Simulation summary

crystal & space group & method & result \\
\hline
cubic BaBiHfNaO6 & F-43m, No. 216 & DFT-r2SCAN & formation energy -2.42 eV per atom \\
trigonal CuMn2O6 & P-31m, No. 162 & r²SCAN+U+rVV10 & shear modulus 39.5 GPa; Young's modulus 101 GPa; Poisson ratio 0.27; density 4.81 g/cm³; hydrostatic bulk modulus 41.6 GPa; universal anisotropy index 11 \\
tetragonal Mo2Ti & I4/mmm, No. 139 & DFT-r2SCAN & plasma frequency 6.10 eV; rms Fermi velocity 5.64 ×10⁵ m/s; resistivity times mean free path 7.78 ×10⁻¹⁶ Ω m²; lowest plasma frequency 4.25 eV; highest plasma frequency 6.84 eV; resistivity times mean free path along best axis 6.21 ×10⁻¹⁶ Ω m² \\
orthorhombic Al10Co2Sc & Cmcm, No. 63 & DFT-r2SCAN & unscreened plasma energy of free electrons 2.55 eV; least unscreened plasma energy over polarisations 2.06 eV; lowest plasmon 16.92 eV; plasmonic quality −ε1/ε2 at 633 nm 0.02; sunlight absorbed by an opaque piece 38 %; daylight through a 10 nm film 14 % \\